Simulation summary

Formula & Space group & Case & Method & Result \\
\hline
LaYRuCu & F-43m & (110) surface, 4.9 Å film & vdW-DF3-opt1 & density of states within about 0.2 eV of the Fermi level 0.724 states/eV per atom \\
Ba$_5$Sr$_4$Mg & P4/mmm & (101) surface, film thickness 12.9 Å & BEEF-vdW & density of states within about 0.2 eV of the Fermi level 1.675 states/eV per atom \\
Pd$_4$Ni$_2$Ge$_2$Si & Amm2 & (010) surface, film thickness 10.9 Å & HSE06 & density of states within about 0.2 eV of the Fermi level 0.255 states/eV per atom \\
UPTe & I4/mmm & (100) surface, film thickness 8.0 Å & PBEsol & density of states within about 0.2 eV of the Fermi level 1.679 states/eV per atom; spin polarisation near the Fermi level 62.76 %; largest spin moment on one atom 1.452 μB \\
Ta$_3$WSe$_8$ & Cm & atomically thin sheet, 1 ML & HISS & density of states within about 0.2 eV of the Fermi level 0.310 states/eV per atom \\
Co$_3$Ag$_2$Al & C2/m & - & SOGGA & density of states within about 0.2 eV of the Fermi level 0.861 states/eV per atom; spin polarisation near the Fermi level -58.11 %; largest spin moment on one atom 1.713 μB \\
LaNiRuGe$_2$ & I-4m2 & (100) surface, film thickness 6.1 Å & r²SCAN+rVV10 & density of states within about 0.2 eV of the Fermi level 0.495 states/eV per atom \\
BaPtGa & P4/nmm & (100) surface, 9.3 Å film & r²SCAN & density of states within about 0.2 eV of the Fermi level 0.595 states/eV per atom \\